compound  space group  measured  theory  formation energy [eV/atom]
TaVNiPt  Pmmm  -  r²SCAN  -0.44
alpha-RbN3  -  formation enthalpy -0.29 kJ/mol, or -0.000751 eV/atom  r²SCAN  -0.18
SnSb3As  Cc  -  r²SCAN+rVV10  0.05
CrFeNi6  P4/mmm  -  r²SCAN  -0.05